Ba2PuO5(OH) (space group P1, #1) | HSE | calculated smallest direct gap: 3.21 eV
SiH2 (space group P21/m, #11) | r2SCAN+rVV10 shifted to the HSE06 gap | direct-transition absorption onset at α = 1 × 10⁴ cm⁻¹: 4.74 eV | calculated E_onset − E_g: 0.34 eV | direct-transition absorption onset at α = 10 × 10⁴ cm⁻¹: 5.41 eV | optical absorption coefficient for vertical transitions at a wavelength of 589 nm: 0.00 per μm | maximum theoretical PV efficiency for a 0.5-micrometer-thick absorber (direct absorption only): 0.0 %
HgZrF6 (space group Fm-3m, #225) | r²SCAN | electron effective mass m*: 0.86 m₀
KBaMnBr5 (space group C2/c) | r2SCAN+U+rVV10 | principal EFG component V_zz at the K site: 1.82 ×10²¹ V/m² | potassium electric field gradient (EFG) asymmetry parameter: 0.52 | magnitude of the K quadrupole coupling constant: 2.66 MHz | highest NQR transition frequency for K: 1.39 MHz | principal EFG component V_zz at the Ba site: -8.91 ×10²¹ V/m² | barium electric field gradient (EFG) asymmetry parameter: 0.52
C15H8Cl4N2O (space group P-1, #2) | r2SCAN+rVV10 | electron effective mass m*: 15.00 m₀
RbTl2Sn2Cl7 (space group Imm2, #44) | r2SCAN+rVV10 | Sn–Cl nearest-neighbor distance: 2.51 Å | Tl–Cl nearest-neighbor distance: 2.97 Å | Rb–Cl nearest-neighbor distance: 3.48 Å
Ba2Ag3Ga (space group Imm2, #44) | r²SCAN | Ag–Ga nearest-neighbor distance: 2.66 Å | first-neighbor distance r(Ag–Ag): 2.82 Å | Ba–Ag nearest-neighbor distance: 3.48 Å
CoCr2Se4 (space group Fd-3m, #227) | r²SCAN | absolute difference between majority- and minority-spin VBM energies: 0.20 eV | width of the fully spin-polarized energy window above the CBM: 0.60 eV